Within MACE-MPA-0 (machine-learned potential), CoNi3 (space group Cmmm, no. 65) is found to have a minimum optical phonon frequency ω_min at the Γ point (imaginary modes negative) of 127.5 cm-1.
Within GGA-PBEsol, Al3PAs2 (space group P3m1, no. 156) is found to have a minimum optical phonon frequency ω_min at the Γ point (imaginary modes negative) of 65.14 cm-1 and a mean clamped-ion dielectric constant of 9.107.
ScNbO4 (space group P-4m2, no. 115) was studied in GGA-PBEsol, where its minimum optical phonon frequency ω_min at the Γ point (imaginary modes negative) equals -139.8 cm-1 and its mean clamped-ion dielectric constant equals 6.862.
Within GGA-PBE, rhombohedral BaTiO3 (ε_biax = -1.6% in the (10-10) plane) is found to have a minimum optical phonon frequency ω_min at the Γ point (imaginary modes negative) of 141.8 cm-1.
Within vdW-DF-cx, wurtzite InN ([0001] axis strained uniaxially by +3%) is found to have a minimum optical phonon frequency ω_min at the Γ point (imaginary modes negative) of 79.81 cm-1.
Within MACE-MPA-0 (machine-learned potential), Ge3Si3N8 (space group R3) is found to have a minimum optical phonon frequency ω_min at the Γ point (imaginary modes negative) of 167.9 cm-1.
Sn2GeSi (space group R3m, no. 160) (under 1 GPa pressure) was studied in GFN1-xTB (tight binding), where its minimum optical phonon frequency ω_min at the Γ point (imaginary modes negative) equals 33.48 cm-1.
Within GGA-PBEsol, Cu2PbGeS4 (space group I-4, no. 82) (under biaxial strain of +2.4% in the (001) plane, other dimensions fixed) is found to have a minimum optical phonon frequency ω_min at the Γ point (imaginary modes negative) of 45.03 cm-1.
Within r²SCAN, Ge3Si (space group C2/m, no. 12) ([001] axis strained uniaxially by +1%) is found to have a minimum optical phonon frequency ω_min at the Γ point (imaginary modes negative) of 68.48 cm-1.
When HfO2 (phase not stated) is measured, the electronic permittivity is 4 (from refractive index squared). HfO2 (space group Pca2_1, no. 29) was studied in GGA-PBE, where its minimum optical phonon frequency ω_min at the Γ point (imaginary modes negative) equals 116.5 cm-1 and its mean clamped-ion dielectric constant equals 4.993.
Within EAM (force field), Mo3Ag (space group Pm-3m, no. 221) is found to have a minimum optical phonon frequency ω_min at the Γ point (imaginary modes negative) of 130.8 cm-1.
Sc2TaBiN4 (space group P-6m2, no. 187) was studied in PET-MAD-S 1.6 (machine-learned potential), where its minimum optical phonon frequency ω_min at the Γ point (imaginary modes negative) equals -31.83 cm-1.
Within PET-OMat-S+D3(BJ) (machine-learned potential), CdI2-type MgCl2 (ε_biax = +1.5% in the (0001) plane) is found to have a minimum optical phonon frequency ω_min at the Γ point (imaginary modes negative) of 158.6 cm-1.
V2SeS (space group P-6m2, no. 187) was studied in GGA-PBEsol, where its minimum optical phonon frequency ω_min at the Γ point (imaginary modes negative) equals 205.0 cm-1.
Within PET-OMat-S (machine-learned potential), Ba3NAs (space group Pm-3m) is found to have a minimum optical phonon frequency ω_min at the Γ point (imaginary modes negative) of -130.6 cm-1.
When unstrained PbZrO3 (Pbam) is measured, the electronic permittivity is 4.8 and the refractive index is 2.18 (at 589 nm, middle principal value). PbZrO3 (space group P4mm, no. 99) (in the PbTiO3 lattice) was studied in GGA-PBEsol, where its minimum optical phonon frequency ω_min at the Γ point (imaginary modes negative) equals 66.48 cm-1, its mean clamped-ion dielectric constant equals 6.652, its zero-frequency electronic refractive index (directional average) equals 2.579 and its n_e − n_o equals -0.092.
Ta2I (space group C2/m, no. 12) was studied in PET-MAD-S 1.6 (machine-learned potential), where its minimum optical phonon frequency ω_min at the Γ point (imaginary modes negative) equals 59.49 cm-1.
Measurements on MgS (B1, Fm-3m) find a refractive index of 2.271 (at 589 nm). Measurements on MgS (rock salt, Fm-3m) find an electronic permittivity of 5.1. wurtzite MgS (space group P63mc) was studied in GGA-PBEsol, where its minimum optical phonon frequency ω_min at the Γ point (imaginary modes negative) equals 84.41 cm-1, its mean clamped-ion dielectric constant equals 4.114, its zero-frequency electronic refractive index (directional average) equals 2.028 and its n_e − n_o equals 0.029.
Within GFN1-xTB (tight binding), GeSi4C5 (space group P3m1, no. 156) is found to have a minimum optical phonon frequency ω_min at the Γ point (imaginary modes negative) of 117.0 cm-1.
Within GGA-PBE, Sr2NCl (space group R-3m, no. 166) (ε_biax = -3% in the (0001) plane) is found to have a minimum optical phonon frequency ω_min at the Γ point (imaginary modes negative) of 105.5 cm-1.
NaLi2O3 (space group Amm2, no. 38) was studied in MACE-MPA-0 (machine-learned potential), where its minimum optical phonon frequency ω_min at the Γ point (imaginary modes negative) equals 101.6 cm-1.
wurtzite GaAs (space group P6_3mc, no. 186) ([1-100] axis strained uniaxially by -0.8%) was studied in SevenNet-0 (machine-learned potential), where its minimum optical phonon frequency ω_min at the Γ point (imaginary modes negative) equals 65.25 cm-1.
NbSi3CGe3 (space group R3m, no. 160) was studied in PET-OMat-S (machine-learned potential), where its minimum optical phonon frequency ω_min at the Γ point (imaginary modes negative) equals 37.39 cm-1.
Within MACE-MPA-0 (machine-learned potential), Zn3SiS (space group P3m1) is found to have a minimum optical phonon frequency ω_min at the Γ point (imaginary modes negative) of 34.25 cm-1.
Within MEAM (force field), Mn2FeNi3 (space group Pmmm, no. 47) is found to have a minimum optical phonon frequency ω_min at the Γ point (imaginary modes negative) of 96.29 cm-1.
LiCuCl2 (space group P4/mmm, no. 123) was studied in PET-OMat-S (machine-learned potential), where its minimum optical phonon frequency ω_min at the Γ point (imaginary modes negative) equals -145.1 cm-1.
Within PET-OMat-S (machine-learned potential), TiSi (space group Cmmm) (+4.5% biaxial strain in the (001) plane, other dimensions held) is found to have a minimum optical phonon frequency ω_min at the Γ point (imaginary modes negative) of 110.2 cm-1.
Ni9Pt2Pd (space group P4/mmm, no. 123) was studied in EAM (force field), where its minimum optical phonon frequency ω_min at the Γ point (imaginary modes negative) equals 76.99 cm-1.
Within MACE-MPA-0 (machine-learned potential), Li2TaAsO6 (space group P4/m, no. 83) is found to have a minimum optical phonon frequency ω_min at the Γ point (imaginary modes negative) of -216.6 cm-1.
SiGe (space group P-6m2, no. 187) was studied in CHGNet 0.3.0 (machine-learned potential), where its minimum optical phonon frequency ω_min at the Γ point (imaginary modes negative) equals 28.12 cm-1.
WNbMo2 (space group P2/m, no. 10) was studied in SevenNet-l3i5 (machine-learned potential), where its minimum optical phonon frequency ω_min at the Γ point (imaginary modes negative) equals 110.9 cm-1.
Within MACE-MPA-0 (machine-learned potential), GeTi2O6 (space group C2, no. 5) is found to have a minimum optical phonon frequency ω_min at the Γ point (imaginary modes negative) of 74.46 cm-1.